[DD-RSH-CAM] monoclinic Ga2S3 (Cc): calculated band gap Eg = 3.5 eV; vs observed: band gap = 2.8 eV
[B1WC] Cd4ZnSe5 (I-4m2): calculated band gap Eg = 1.5 eV
[HSE06 hybrid DFT] LaRh2ZnIn2 (Cccm): calculated band gap Eg = 0.0 eV
[HISS+SOC] BeGaAlTe4 (I-4), biaxially strained by -0.8% in the (001) plane: calculated band gap Eg = 1.6 eV
[r2SCAN+D3(BJ)] Sn2TiSe4S2 (C2/m) (remark: doubtful: the gap is so narrow that the bands may be crossed or inverted): calculated band gap Eg = 0.0 eV
[WC] MnMoF6 (R-3): calculated band gap Eg = 0.0 eV
[SCAN] Pb2CdSnS4 (Pmm2): calculated band gap Eg = 0.0 eV
[r2SCAN+D3(BJ)] dry ice (carbon dioxide), pressure: 2 GPa: calculated band gap Eg = 7.7 eV